N12 predicts that a neutral vacancy on the fluorine sublattice (site 1 of 2) in Li₂PtF₆ (lithium platinum fluoride) in P4₂/mnm, no. 136 (vs. pure elements, 36 atoms/cell) (remark: doubtful: it includes the strain energy of another functional's geometry) has a ΔEf of 3.26 eV.

r2SCAN gives the (11-20) face of CsInVCl₆ (cesium indium vanadium chloride) in P312, no. 149 (slab thickness = 13.0 Å) (remark: not the ground state) a maximum atom-resolved spin moment of 2.572 Bohr magnetons.

HSE06 predicts that an In₂HfCl₂Br₄(110) slab in C2/m, no. 12 (slab thickness = 11.7 Å) has a valence band maximum below the vacuum level of 6.90 eV.

PBEsol+D3(BJ) gives Mg2ZnAl3Sb3Te3 in Cm a calculated Eg of 1.39 eV.

r2SCAN-L predicts that a neutral vacancy on the silicon sublattice (site 3 of 3) in NbSi₇C₈ in P-4m2, no. 115 (64 atoms/cell) has an electronic DOS in a window of about ±0.4 eV centered on the Fermi energy of 0.105 states/eV per atom.

HSE06 predicts that a substitutional manganese impurity at the titanium site in Ti₂In intermetallic in I4/mmm, no. 139 (1/18 substitution) has an electronic DOS in a window of about ±0.4 eV centered on the Fermi energy of 0.497 states/eV per atom.

r2SCAN50 gives a neutral vacancy on the lanthanum sublattice in double perovskite LiLa₂MoO₆ (40 atoms/cell) (remark: doubtful) a calculated largest energy gap near the Fermi level of 5.181 eV.

PBEsol gives CsTiO6I in P312 a softest optical mode frequency at q = 0 (negative if unstable) of 54.83 cm⁻¹.

HSE06 predicts that the (001) face of Li₂O (lithium oxide) in P4₂/mnm, no. 136 (slab thickness = 18.4 Å) has a mean nearest-neighbour (NN) spacing of 1.855 Å, a slab thickness between the outermost nuclei of 16.63 Å and a closest atom–atom distance of 1.741 Å.

r2SCAN+SOC gives a D019 MoIr₃(0001) slab (slab thickness = 6.6 Å) an electronic DOS in a window of about ±0.2 eV centered on the Fermi energy of 0.628 states/eV per atom.

r2SCAN gives Pt₃AgCu₄ intermetallic in Pmm2, no. 25 an elastic-constant Debye temperature TD of 260.9 K.

LDA predicts that a substitutional indium impurity at the magnesium site in MgY₄AuZn₂ intermetallic in R-3m, no. 166 (1/4 substitution) has an electronic DOS in a window of about ±0.4 eV centered on the Fermi energy of 0.873 states/eV per atom.

LDA predicts that a neutral vacancy on the tellurium sublattice (site 3 of 4) in W₂TiMoTe₈ (tungsten titanium molybdenum telluride) in P1, no. 1 (24 atoms/cell) has an electronic DOS in a window of about ±0.4 eV centered on the Fermi energy of 0.580 states/eV per atom.

OFR2 gives a substitutional hafnium impurity at the lanthanum site in perovskite LaLuO₃ (1/8 substitution) a cell spin magnetic moment of 1 Bohr magnetons and a maximum atom-resolved spin moment of 0.281 Bohr magnetons.

PET-OMat-S (machine-learned potential) predicts that the (001) surface of Mg2Y6C in C2/m (17.1 Å film) has an E_surf of 0.73 J m-2.

HSE12s gives the (100) face of Ta₃Pd intermetallic in Cmmm, no. 65 (slab thickness = 8.6 Å) a calculated Eg of 0.00 eV.